Zn2SnO4 (P4122) with 6.25% Ce substitution for Zn (1.5×10²¹ cm⁻³), uncharged dopants in a regular array, each next to 4 oxygen atoms, r2SCAN lattice as before doping, point symmetry 2 at the dopant, SOC ignored
functional: HSE06 on r²SCAN geometries
remark: not checked against measurements
Fermi level above the conduction band edge: 1.375 eV

Mg in place of Ti at the coincidence-lattice heterointerface of C54 TiSi2(001) and Si-terminated 3C-SiC(111), 1 solute atom/0.59 nm², supercell matching 3:7 surface cells, rotation θ = 10.7°, ε(SiC) = 1.6%, 1%, with a < b < c
functional: GGA-PBEsol
remark: the same calculation in r2SCAN missed its lab check; an idealized interface, with no sites tried inside the SiC; includes a transfer of charge that parted faces wouldn't have
Rice-Wang change in the work of separation per solute atom (negative if embrittling) (solute on the SiC fracture surface): -1.13 eV

the gas-phase ligand exchange TaH3Cp2 + Zn(C2H5)2 → TaH2(C2H5)Cp2 + ZnH(C2H5)
functional: transition-state theory with Eckart tunneling on PBE0-D3(BJ)//ωB97X-D3(BJ)
remark: not checked against measurements; part of the path wasn't followed, so the barrier may be higher
log10 of the rate constant in cm³ molecule⁻¹ s⁻¹ (100 °C, high-pressure limit): -28.7
log10 of the rate constant in cm³ molecule⁻¹ s⁻¹ (200 °C, high-pressure limit): -26.1
log10 of the rate constant in cm³ molecule⁻¹ s⁻¹ (300 °C, high-pressure limit): -24.3
log10 of the rate constant in cm³ molecule⁻¹ s⁻¹ (400 °C, high-pressure limit): -23.1

bare Ru(0001), band of the skeletal bend at Si bonded to three C and three Ru (mixed with the symmetric Ru-Si stretch of Si bonded to three C and three Ru; Ru-C stretch of CH3 bonded to Ru and Si; one mode per cell) at the reacting site before the step SiMe3* → SiMe2* + Me* (earlier: SiMe3(NMe2) dissociates at its bond to NMe2), 1.0 nm² cell
functional: r²SCAN+rVV10
remark: not checked against measurements
infrared intensity (per cell, field normal to the surface): 4.9 km/mol